Simulation summary

At the TASK level, an O vacancy near the interface of amorphous HfO2 on monolayer MoS2 (5.2 Å into the amorphous HfO2 from interface 1, at a site bonded to 4 Hf) (remark: one site in one model; shallow levels aren't counted; a nearby site is lower; a lower state of another sort isn't counted; a lower structure may be missing) shows a stable net charge for a Fermi energy anywhere between the band edges of the MoS2 monolayer of 2 e.